Computed values

Al3CaZn (I4mm) by PBEsol => DOS within ~0.2 eV of EF 0.206 states/eV per atom, isotropic shear modulus μ (Hill approximation) 50.11 GPa, Hill-averaged Young's modulus 119.9 GPa, single-crystal elastic constant C11 116.8 GPa, single-crystal elastic constant C12 41.96 GPa, single-crystal elastic constant C13 31.05 GPa
NPtTi3 (Pm-3m), using the Cr3PtN cell parameters by PBEsol => DOS within ~0.2 eV of EF 0.707 states/eV per atom